Calculated properties

1. eitelite Na2Mg(CO3)2(0001) slab, Na termination above CO3: r2SCAN meta-GGA energy of filled surface states above the top of the valence band 0.17 eV, mean tensile surface stress (τ11 + τ22)/2 -1.4 N/m
2. Y6IrO12(0001) slab (R-3), 3 O termination above 3 O and 3 Y: r2SCAN meta-GGA energy of filled surface states above the top of the valence band 0.26 eV, mean tensile surface stress (τ11 + τ22)/2 2.0 N/m
3. calcite-type InBO3 (R-3c), (10-14) surface, ending in O over InBO: r2SCAN meta-GGA energy of filled surface states above the top of the valence band 0.56 eV, lowest empty surface level below the bottom of the conduction band 0.16 eV, mean tensile surface stress (τ11 + τ22)/2 2.1 N/m
4. molybdenum trifluoride(10-14) slab (R-3c), F termination above MoF: r2SCAN+U energy of filled surface states above the top of the valence band 0.51 eV, lowest empty surface level below the bottom of the conduction band 0.75 eV, mean tensile surface stress (τ11 + τ22)/2 0.5 N/m
5. SrMnO3 (C2221), (110) surface, ending in Sr over O: r2SCAN+U energy of filled surface states above the top of the valence band 0.12 eV, lowest empty surface level below the bottom of the conduction band 0.26 eV, mean tensile surface stress (τ11 + τ22)/2 0.2 N/m
6. C10H20CaN2O8S2 (P-1), (112) surface, ending in O over H: r2SCAN+rVV10 energy of filled surface states above the top of the valence band 0.36 eV, mean tensile surface stress (τ11 + τ22)/2 0.1 N/m
7. nickel perrhenate(11-1) slab (C2/m), O termination above O and O: r2SCAN+U+rVV10 energy of filled surface states above the top of the valence band 0.11 eV, mean tensile surface stress (τ11 + τ22)/2 -0.1 N/m
8. Sr3LaP3 (P213), (110) surface, ending in P over Sr2P: r2SCAN+rVV10 energy of filled surface states above the top of the valence band 0.23 eV, lowest empty surface level below the bottom of the conduction band 0.68 eV, mean tensile surface stress (τ11 + τ22)/2 -0.5 N/m
9. SrV(PO4)2(11-1) slab (C2/m), O termination above a half layer of Sr and PO: r2SCAN+U energy of filled surface states above the top of the valence band 0.43 eV, mean tensile surface stress (τ11 + τ22)/2 -0.6 N/m
10. TiGe2O6 (C2/c), (110) surface, ending in O over O and Ti: r2SCAN meta-GGA energy of filled surface states above the top of the valence band 0.12 eV, mean tensile surface stress (τ11 + τ22)/2 1.8 N/m
11. Sr3V2H2O5(103) slab (Immm), a half layer of O termination above Sr: r2SCAN meta-GGA energy of filled surface states above the top of the valence band 0.24 eV, mean tensile surface stress (τ11 + τ22)/2 0.9 N/m
12. cesium tetrathiotungstate(101) slab (Pnma), Cs termination above 2 S and S: r2SCAN+rVV10 energy of filled surface states above the top of the valence band 0.27 eV, mean tensile surface stress (τ11 + τ22)/2 0.0 N/m
13. K2NaNiF6(100) slab (I4/mmm), 2 F termination above K2NaNiF2: r2SCAN+U energy of filled surface states above the top of the valence band 0.53 eV, mean tensile surface stress (τ11 + τ22)/2 -0.6 N/m
14. strontium selenite(011) slab (Pnma), O termination above Sr: r2SCAN meta-GGA energy of filled surface states above the top of the valence band 0.21 eV, mean tensile surface stress (τ11 + τ22)/2 0.8 N/m
15. CaCl2·6H2O (P321), (10-10) surface, ending in H over ClH2: r2SCAN+rVV10 energy of filled surface states above the top of the valence band 0.52 eV, mean tensile surface stress (τ11 + τ22)/2 0.5 N/m
16. zircon-type thulium phosphate(110) slab, 2 O termination above TmP: r2SCAN meta-GGA (remark: 4f levels left out) energy of filled surface states above the top of the valence band 0.48 eV, lowest empty surface level below the bottom of the conduction band 0.89 eV, mean tensile surface stress (τ11 + τ22)/2 2.2 N/m
17. SrNi(SeO4)2(10-14) slab (R-3), O termination above O and O: r2SCAN+U energy of filled surface states above the top of the valence band 0.15 eV, mean tensile surface stress (τ11 + τ22)/2 0.8 N/m
18. zinc metasilicate(100) slab (Ibam), O termination above Si and 2 O: r2SCAN meta-GGA energy of filled surface states above the top of the valence band 0.50 eV, mean tensile surface stress (τ11 + τ22)/2 -1.5 N/m
19. LiGdCl4(112) slab (I41/a), Cl termination above 2 Cl: r2SCAN meta-GGA energy of filled surface states above the top of the valence band 0.30 eV, mean tensile surface stress (τ11 + τ22)/2 1.0 N/m
20. strontium fluoroberyllate(11-1) slab (P21/c), F (out of 3 F) termination above 2 F (out of 3 F) and Sr: r2SCAN meta-GGA energy of filled surface states above the top of the valence band 0.49 eV, lowest empty surface level below the bottom of the conduction band 0.32 eV, mean tensile surface stress (τ11 + τ22)/2 1.4 N/m
21. geikielite (magnesium titanate), (01-12) facet, O termination above O and MgTi: r2SCAN meta-GGA energy of filled surface states above the top of the valence band 0.45 eV, mean tensile surface stress (τ11 + τ22)/2 -0.2 N/m
22. Ca4GeSe5(110) slab (I4), a half layer of GeSe termination above CaSe: r2SCAN+rVV10 energy of filled surface states above the top of the valence band 0.25 eV, mean tensile surface stress (τ11 + τ22)/2 0.4 N/m
23. pinchite (Hg5O4Cl2), (010) facet, a half layer of Hg termination above Cl: r2SCAN meta-GGA energy of filled surface states above the top of the valence band 0.22 eV, mean tensile surface stress (τ11 + τ22)/2 -0.6 N/m
24. Ca2FeO3Cl(102) slab (P4/nmm), O termination above Fe, Ca, O and O: r2SCAN+U energy of filled surface states above the top of the valence band 0.25 eV, lowest empty surface level below the bottom of the conduction band 0.56 eV, mean tensile surface stress (τ11 + τ22)/2 1.3 N/m
25. anglesite (lead sulfate), (210) facet, O termination above O and PbSO2: r2SCAN meta-GGA energy of filled surface states above the top of the valence band 0.18 eV, mean tensile surface stress (τ11 + τ22)/2 0.8 N/m
26. BaCuP2O7(01-1) slab (P-1), O termination above O, Ba and CuPO2: r2SCAN meta-GGA energy of filled surface states above the top of the valence band 0.57 eV, mean tensile surface stress (τ11 + τ22)/2 0.3 N/m
27. NiV2O6 (P-1), (110) surface, ending in O over half a plane of O, O, V and V2O2: r2SCAN+U energy of filled surface states above the top of the valence band 0.26 eV, mean tensile surface stress (τ11 + τ22)/2 1.3 N/m
28. MgS2O7 (P-1), (101) surface, ending in 2 O over SO2: r2SCAN meta-GGA energy of filled surface states above the top of the valence band 0.48 eV, mean tensile surface stress (τ11 + τ22)/2 0.6 N/m
29. gadolinium oxyorthosilicate(100) slab (P21/c), O termination above Gd, O and SiO: r2SCAN meta-GGA energy of filled surface states above the top of the valence band 0.51 eV, mean tensile surface stress (τ11 + τ22)/2 1.3 N/m
30. Na3YBr6 (P21/c), (010) surface, ending in half a plane of Br over half a plane of Br, Na, Br, NaY, Br, Na, 2 Br, 2 Br and Na: r2SCAN+rVV10 energy of filled surface states above the top of the valence band 0.20 eV, mean tensile surface stress (τ11 + τ22)/2 0.1 N/m
31. Ca3ZnO4(111) slab (P4/mmm), a half layer of CaO termination above CaO and ZnO: r2SCAN meta-GGA energy of filled surface states above the top of the valence band 0.42 eV, mean tensile surface stress (τ11 + τ22)/2 0.3 N/m
32. CaAsO3 (P-1), (001) surface, ending in O (out of AsO2) over AsO (out of AsO2) and As: r2SCAN meta-GGA energy of filled surface states above the top of the valence band 0.17 eV, mean tensile surface stress (τ11 + τ22)/2 0.3 N/m